- amorphous SiO2 surface with an OH density of 4.1 nm⁻², reaction [CHO2]* + MoCl5 → Cl* + [CHO2]MoCl4 at a full inhibitor layer of HCOOH (bound by HCOOH + OH* → CHO2* + H2O; 4.1 per nm²), 10 Pa gas pressure, 1.45 nm² cell: transition-state theory on HSE06-D3(BJ)//r2SCAN+rVV10 (remark: not checked against measurements; an unconfirmed saddle; one patch of a glass that a learned potential made; the slab has a lower form; with estimated vibrations) k_B T² d ln k/dT for the reaction from the adsorbed state at 400 °C 1.31 eV, log k (base 10, k in s⁻¹) for the surface reaction from the adsorbed state at 400 °C 3.4, log10(k_−1/s⁻¹) for the reverse step at 400 °C 7.0, log10 of the reaction probability at 400 °C -7.5